Computed values

| Crystal | Symmetry | Case | Functional | Result |
|---|---|---|---|---|
| CaCoAgGe$_2$ | F222 | - | PBEsol+DMFT | largest paramagnetic-state d-shell local moment at long times 0.680 μ_B; largest instantaneous d-shell moment m$_{inst}$ 1.517 μ_B; quasiparticle mass enhancement 1/Z 1.908 |
| Nb2PtNi | P4/mmm | - | PBEsol+DMFT | largest paramagnetic-state d-shell local moment at long times 0.097 μ_B; largest instantaneous d-shell moment m$_{inst}$ 1.732 μ_B; quasiparticle mass enhancement 1/Z 1.203 |
| NiPt$_3$ | Pmmm | cell parameters taken from NiCu$_3$ | PBEsol+DMFT | largest paramagnetic-state d-shell local moment at long times 0.148 μ_B; largest instantaneous d-shell moment m$_{inst}$ 0.995 μ_B; quasiparticle mass enhancement 1/Z 1.168 |
| MnVCo$_6$In$_4$ | C2/m | - | PBEsol+DMFT | largest paramagnetic-state d-shell local moment at long times 3.423 μ_B; largest instantaneous d-shell moment m$_{inst}$ 3.606 μ_B |
| NbInO$_2$ | R$\bar{3}$m | - | PBEsol+DMFT | largest paramagnetic-state d-shell local moment at long times 0.177 μ_B; largest instantaneous d-shell moment m$_{inst}$ 1.546 μ_B; quasiparticle mass enhancement 1/Z 1.150 |
| L10 NiFe | - | -1.5% [100] uniaxial strain | PBEsol+DMFT | largest paramagnetic-state d-shell local moment at long times 2.193 μ_B; largest instantaneous d-shell moment m$_{inst}$ 2.561 μ_B |
| NbPt$_2$ | P6/mmm | 12 GPa | PBEsol+DMFT | largest paramagnetic-state d-shell local moment at long times 0.130 μ_B; largest instantaneous d-shell moment m$_{inst}$ 1.731 μ_B; quasiparticle mass enhancement 1/Z 1.047 |
| ScZrRuIr | F$\bar{4}$3m | - | PBEsol+DMFT | largest paramagnetic-state d-shell local moment at long times 0.029 μ_B; largest instantaneous d-shell moment m$_{inst}$ 1.452 μ_B; quasiparticle mass enhancement 1/Z 1.060 |